Computed values

chalcopyrite ZnSiSb2, Si interstitial; r2SCAN+rVV10 with HSE06 band edges; E(2-/-) - E_VBM: 0.80 eV; E_CBM - E(2-/-): 0.38 eV
CaY2O4 in Cmcm, Y vacancy; HSE06; E(2+/3+) - E_VBM: 0.48 eV; E_CBM - E(2+/3+): 4.24 eV; E(+/2+) - E_VBM: 0.87 eV; E_CBM - E(+/2+): 3.85 eV; E(2-/+) - E_VBM: 1.26 eV; E_CBM - E(2-/+): 3.46 eV